crystal & symmetry & system & method & remark & result \\
\hline
Sc$_{2}$IrAl & Fm$\bar{3}$m & - & DFT-r2SCAN & - & calculated electronic band gap 0.00 eV \\
Pr(SH)$_{2}$Br & P2$_{1}$/m & - & DFT-HSE06 & 4f levels left out & calculated min. direct gap 3.54 eV; calculated band gap including spin-orbit coupling 3.51 eV \\
Ba$_{2}$HfTiO$_{6}$ & Fm$\bar{3}$m & - & G0W0 from r²SCAN, with spin-orbit coupling where it matters, at 300 K & - & G0W0 hole density-of-states effective mass 5.50 m0 \\
CuP$_{2}$ & P2$_{1}$/c & temperature: 300 & derived from AMSET without the carriers' screening of phonons (r²SCAN's bands fitted to HSE06's, with spin-orbit coupling), and from the phonons' Boltzmann equation (r²SCAN) & - & figure of merit zT at 600 K and optimal hole doping, with κ$_{l}$ scaled from its 300 K value 2.73 \\
Cs$_{2}$MnZrTa$_{2}$O$_{6}$F$_{6}$ & C2/m & - & PBEsol+U, of the electrons alone, at long wavelengths & - & refractive index 1.838; birefringence Δn 0.315 \\
Na3AgAu2Se3 & Pnma & - & r²SCANh & - & cell volume per atom 26.0 Å³/atom \\
Cs$_{2}$ZnSnTe$_{4}$ & Cc & - & r²SCAN+rVV10 & - & shear modulus G 7 GPa; elastic modulus (E) 18 GPa \\
C49 TiSi2 & Cmcm & spin-orbit: if heavy & phonons alone in r²SCAN, at 300 K & - & phonon-limited electrical resistivity at 300 K (r2SCAN, including any spin-orbit correction) 17.03 μΩ cm; electronic mean free path ℓ at T = 300 K from r²SCAN, with any spin–orbit coupling correction included 14.3 nm \\
HgAl$_{2}$SnAs$_{4}$ & I$\bar{4}$ & temperature: 300, grain: 50 & Boltzmann equation in PET-MAD, on a structure that the potential relaxed and DFT didn't & - & direction-averaged κ$_{L}$ for 50 nm grains at 300 K from the phonon BTE with an MLIP 2.13 W m-1 K-1 \\
1T'-MoTe$_{2}$ & - & - & r²SCAN+rVV10 & - & shear modulus G 18 GPa; elastic modulus (E) 46 GPa \\
Cs$_{2}$Sn$_{2}$Te$_{5}$ & C2/c & - & r²SCAN+rVV10 & - & K$_{0}$ 11 GPa \\
ZnSn(BO$_{3}$)$_{2}$ & R$\bar{3}$ & - & DFT-HSE06 & - & enthalpy of formation -2.08 eV/atom \\
ThOI$_{2}$ & P6$_{3}$/mmc & - & HSE06+D3 & - & calculated min. direct gap 2.30 eV; calculated band gap including spin-orbit coupling 1.88 eV; mass density 7.63 g/cm³; decomposition energy (negative if stable) -37 meV/atom \\
NaSr$_{2}$SbO & P4/mmm & - & r²SCAN+rVV10 & - & total magnetic moment per atom 0.00 Bohr magnetons per atom \\
LaGeTaO$_{6}$ & P312 & - & DFT-r2SCAN & - & total magnetic moment per atom 0.00 Bohr magnetons per atom \\
ScHf$_{4}$C$_{6}$ & I4/mmm & - & DFT-r2SCAN & - & total magnetic moment per atom 0.00 Bohr magnetons per atom \\
BeInAsTe & R3m & - & DFT-HSE06 & - & calculated min. direct gap 1.63 eV \\
TiVRe$_{2}$ & Fm$\bar{3}$m & - & DFT-r2SCAN & - & shear modulus G 120 GPa; elastic modulus (E) 315 GPa \\
MgAl$_{4}$Te$_{7}$($\bar{1}$11) surface & P1 & - & DFT-r2SCAN & - & surface energy per unit area 0.36 J m-2 \\
KNa$_{3}$InGa$_{3}$BiSb$_{15}$ & Pm & - & perturbation theory (r²SCAN) & - & high-frequency dielectric constant ε$_{∞}$ used in the AMSET calculation 14.0 \\
TiCd2Sb & P4/nmm & - & DFT-r2SCAN & - & enthalpy of formation -0.12 eV/atom \\
Nb$_{3}$Si$_{2}$ & P4/mbm & - & phonons alone in r²SCAN, at 300 K & - & electronic mean free path ℓ at T = 300 K from r²SCAN, with any spin–orbit coupling correction included 3.2 nm; electron-phonon resistivity ρ$_{e}$-ph at T = 300 K 45.01 μΩ cm \\
wurtsalt ZnZrN$_{2}$ & P3m1 & - & a fit to the RPA's screening (on r²SCAN's bands) & - & range-separation parameter μ 1.43 Å⁻¹ \\
Be$_{2}$SeS & P$\bar{4}$m2 & temperature: 300, grain: 100 & DFT-r2SCAN & - & r2SCAN-BTE phonon thermal conductivity at 300 K, maximised over all directions 85.94 W m-1 K-1; average LTC at 300 K excluding isotope scattering, from r2SCAN Boltzmann transport calculations 99.65 W m-1 K-1; four-phonon scattering fraction for heat-carrying modes at 300 K from the Boltzmann transport equation with r2SCAN 4.4 %; r2SCAN BTE mean free path Λ$_{50}$ at 50% thermal conductivity accumulation at 300 K 222.7 nm; lattice thermal conductivity along the a axis at 300 K from the Boltzmann transport equation with r2SCAN 85.94 W m-1 K-1; κ$_{L}$ along b at 300 K (r2SCAN, phonon BTE) 85.94 W m-1 K-1 \\